Computed values

Mg2Si2PAs3 (C2, No. 5) by OFR2 → harmonic mean of the directional hole effective masses 0.284 m_0
LuH2Br (R-3m, No. 166) by optPBE-vdW → harmonic mean of the directional hole effective masses 0.266 m_0, Hill shear modulus 21.60 GPa, E_VRH 54.48 GPa, elastic stiffness c11 130.1 GPa, elastic stiffness c12 36.12 GPa
ZnAgAsO4 (Cmcm) by r²SCAN+D3(BJ) (remark: doubtful) → harmonic mean of the directional hole effective masses 3.244 m_0
InGaAl2SbAs3 (Cm, No. 8) by AM05 (remark: doubtful: the gap is so narrow that the bands may be inverted) → harmonic mean of the directional hole effective masses 0.081 m_0
MgHgTe2 (P3m1, No. 156) by GGA-PBEsol (remark: doubtful: the gap is so narrow that the bands may be inverted) → harmonic mean of the directional hole effective masses 0.072 m_0
Ca4PAsO (I4mm, No. 107) by GGA-PBEsol (remark: doubtful: two programs disagree under PBEsol) → harmonic mean of the directional hole effective masses 0.372 m_0
Ba2ScAgO4 (P4/mmm, No. 123) by vdW-DF3-opt1 → harmonic mean of the directional hole effective masses 0.878 m_0, Hill shear modulus 35.09 GPa, E_VRH 93.53 GPa, elastic stiffness c11 175.2 GPa, elastic stiffness c12 53.56 GPa
Be4CdSSe4 (Imm2, No. 44) by r²SCAN+D3(BJ) → harmonic mean of the directional hole effective masses 0.438 m_0
K2Pt3Se4 (Fmmm, No. 69) by r²SCAN → harmonic mean of the directional hole effective masses 0.593 m_0
CaNb2O6 (C2/m) by GGA-PBEsol (remark: doubtful) → harmonic mean of the directional hole effective masses 1.376 m_0
Al2In2P3Sb (Pmm2, No. 25) by GGA-PBEsol (remark: doubtful) → harmonic mean of the directional hole effective masses 0.349 m_0
RbMgAgTe2 (I-4m2, No. 119) by LDA (remark: doubtful) → harmonic mean of the directional hole effective masses 0.901 m_0
BeMgCd2Se4 (P-42m, No. 111) by r²SCAN → harmonic mean of the directional hole effective masses 0.415 m_0, maximum phonon frequency at Γ (simulation cell) 421.1 cm-1
Cs2SbO3F (I4mm, No. 107) by r²SCAN → harmonic mean of the directional hole effective masses 1.473 m_0
Lu3InC2F4 (Cm, No. 8) by r²SCAN+D3(BJ) (remark: doubtful) → harmonic mean of the directional hole effective masses 0.710 m_0
Rb4CsH5 (R-3m) by r²SCAN (remark: doubtful) → harmonic mean of the directional hole effective masses 0.919 m_0
LiSr2NTe (P4/mmm, No. 123) by r²SCAN (remark: doubtful) → harmonic mean of the directional hole effective masses 0.879 m_0
Cs2Li2HfSe4 (C222, No. 21) by vdW-DF2 → harmonic mean of the directional hole effective masses 1.131 m_0
Mg5HgS2Se2Te2 (P1, No. 1) by GGA-PBEsol (remark: doubtful) → harmonic mean of the directional hole effective masses 0.708 m_0
NaAg3HfS4 (P-43m, No. 215) by optB88-vdW → harmonic mean of the directional hole effective masses 0.789 m_0
CdZn3SeTeS2 (Pmm2) by r²SCAN (remark: doubtful) → harmonic mean of the directional hole effective masses 0.319 m_0
BaCaPBr (R-3m, No. 166) by r²SCAN (remark: doubtful) → harmonic mean of the directional hole effective masses 7.691 m_0
Ag2AuTlTiS4 (P-42m, No. 111) by vdW-DF-cx → harmonic mean of the directional hole effective masses 0.598 m_0
BaSnTe2 (R-3m) by GGA-PBEsol (remark: doubtful) → harmonic mean of the directional hole effective masses 0.310 m_0